Compound & Symmetry & Case & Functional & Remark & Ballistic-limit G/W [G₀/nm] & Ballistic conductance per unit cross-sectional area [×10¹⁵ S/m²] & Ratio of ballistic conductance per cross-sectional area to that of the bulk & σ/σ$_{bulk}$ (same constant τ) \\
\hline
Os$_{2}$Al$_{3}$ & I4/mmm, tetragonal & self-supporting film (orientation (001), thickness 1.42 nm), 10 atomic planes, Al termination top and bottom, bulk-truncated d$_{12}$(Al–Os) = 1.26 Å, 300 K, I ∥ [010] & DFT-r2SCAN & not checked against measurements & 9.37 & 0.513 & 0.960 & 1.08 \\